Calculations on tetragonal FeMg30O32V (P4/mmm, no. 123) with Boltzmann equation in r2SCAN+U (remark: without scattering by spins) yield a κL,max/κL,min at 300 K from the r²SCAN+U phonon BTE of 1.00, a smallest principal value of the lattice thermal conductivity tensor at 300 K from the Boltzmann transport equation with r²SCAN+U of 28.01 W/(m K) and a κl,avg at T = 300 K from r²SCAN+U of 28.09 W/(m K).